Calculated properties

At the r2SCAN+D3(BJ)-ATM level, CsLi2F3 [I4/mmm, tetragonal] shows a total (electronic + ionic) dielectric constant of 11.
According to r²SCAN, ScCu2In3 [P6/mmm, hexagonal] has an average DOS within approximately ±0.2 eV of the Fermi level of 0.344 states/eV per atom.
At the TM level, GaB4P5 [R3m, rhombohedral] shows an atomic volume of 13 Å³ per atom.
At the r²SCAN level, fergusonite lutetium orthotantalate [C2/c, monoclinic] (remark: without LO-TO splitting) shows a highest-frequency Γ mode without LO–TO splitting of 824 cm^-1.
According to r²SCAN, SrNa6F8 [R-3, rhombohedral] has an atomic volume of 14 Å³ per atom.
According to SevenNet-0+D3(BJ) (machine-learned potential), In2GaAsSb2 [P3m1] has a Voigt–Reuss–Hill shear modulus of 13.55 GPa, an isotropic Young's modulus in the Voigt–Reuss–Hill (VRH) scheme of 36.88 GPa, a second-order elastic constant C11 of 61.45 GPa, a second-order elastic constant C12 of 34.59 GPa, a second-order elastic constant C13 of 34.30 GPa and a second-order elastic constant C33 of 69.48 GPa.
According to LDA, Pb2CdO2I2 [C2/m, monoclinic] (remark: doubtful) has an average electron effective mass of 0.39 m₀.
At the LAK level, Sn7Ge3PbSi [P3m1, trigonal] (remark: doubtful: it includes the strain energy of another functional's geometry) shows a mixing energy relative to Sn7Ge3Si2 and Sn7Ge3Pb2 in the P3m1 structure of 7.670 meV per atom.
At the LDA level, HfZr3Se6Te2 [P3m1, trigonal] (+1.5% biaxial strain in the (0001) plane) shows an average DOS within approximately ±0.4 eV of the Fermi level of 0.245 states/eV per atom.
At the BLYP level, LiTiRhPb [F-43m, cubic] (remark: doubtful) shows an average electron effective mass of 1.81 m₀.
According to LDA, BaAu2Sn [R-3m] has a calculated Eg of 0.0 eV.
At the PBEsol level, InAl6P7 [Imm2, orthorhombic] shows a hole effective mass (harmonic mean over directions) of 0.440 m₀, a Voigt–Reuss–Hill shear modulus of 43.46 GPa, an isotropic Young's modulus in the Voigt–Reuss–Hill (VRH) scheme of 111.2 GPa, a Poisson's ratio νH in the Hill approximation of 0.279 and a Vickers hardness HV from an empirical formula of 6.563 GPa.
At the HISS level, MnWO4 [P-1] (on the lattice of CuWO4) shows a magnetic moment of 0.8 μB per atom.
According to r²SCAN, Ag3Co3Se5S [Cm, monoclinic] has a S–neighbour distance averaged over the 4 closest atoms of 2.316 Å and a Se–neighbour distance averaged over the 4 closest atoms of 2.400 Å.
According to r²SCAN, SrNbP2O8 [C2/m, monoclinic] has a wavenumber of the lowest-lying optical phonon at the Brillouin zone centre (negative if imaginary) of 31.03 cm^-1.
According to PBEsol, Mn2CdZnO4 [I-42m, tetragonal] (remark: not the ground state) has a calculated Eg of 0.0 eV.
According to LDA, MgIn2GeN4 [I-42m] (-1% biaxial strain in the (100) plane) has an atomic volume of 13 Å³ per atom.
At the LDA level, Al4AsTe3 [I4/mmm, tetragonal] shows a bulk modulus of 67 GPa.
At the PBEsol level, Re2Al [I4/mmm] shows an out-of-plane (c-axis) ρλ product of 13.55 10⁻¹⁶ Ω m².
According to HSE06, Sr2Pt2InSi [P4mm, tetragonal] has a calculated Eg of 0.0 eV.
According to HSE06, lanthanum fluoroselenide (LaSeF) [Cmcm, orthorhombic] has an atomic volume of 27 Å³ per atom.
At the r2SCAN-L level, ZrWMo [I4mm, tetragonal] shows an atomic volume of 18 Å³ per atom.
According to r²SCAN, Cs2CoS2F [P-3m1, trigonal] has a calculated minimum direct band gap of 1.394 eV.
According to r²SCAN, Ta2WMo [Fm-3m, cubic] has an atomic volume of 17 Å³ per atom.
At the optB88-vdW level, half-Heusler ZrRhBi shows an atomic volume of 22 Å³ per atom.
According to PBEsol, paramontroseite vanadium(IV) oxide (+2% biaxial strain in the (001) plane, other dimensions held) has an average DOS within approximately ±0.4 eV of the Fermi level of 0.559 states/eV per atom, a spin polarization around the Fermi energy of 90.70 %, a maximum site-projected spin moment of 0.861 μB, a ΔE vs. the undeformed cell of 7.249 meV per atom and a half-trace of the in-plane stress tensor (compression negative) of 5.285 GPa.
At the vdW-DF-cx level, K3BiF6 [R3] shows a bulk modulus of 34 GPa.
According to r²SCAN, Sr2RuH6 [Fm-3m] has a formation energy of -0.7 eV atom⁻¹.
According to r²SCAN, vanadium aluminium carbide MAX phase [P6_3/mmc, hexagonal] (-1.5% biaxial strain in the (10-10) plane) has an average DOS within approximately ±0.2 eV of the Fermi level of 0.528 states/eV per atom, a ΔE vs. the undeformed cell of 6.757 meV per atom and a half-trace of the in-plane stress tensor (compression negative) of -6.305 GPa.
At the PET-OMAD-S (machine-learned potential) level, NbZr2CN2 [I4mm] shows a second-order elastic constant C44 of 117.0 GPa, a Poisson's ratio νH in the Hill approximation of 0.253, a speed of sound (longitudinal, polycrystalline) of 7.671 km s⁻¹, a polycrystalline shear wave velocity of 4.411 km s⁻¹ and a ΘD (elastic) of 643.9 K.
At the rVV10 level, niobium disulphide (NbS2) [R-3m, rhombohedral] (at 0.5 GPa) shows an atomic volume of 20 Å³ per atom.
At the LDA level, Ta5Fe [P4/mmm, tetragonal] shows an average DOS within approximately ±0.2 eV of the Fermi level of 0.827 states/eV per atom, a spin polarization around the Fermi energy of 2.15 % and a maximum site-projected spin moment of 0.419 μB.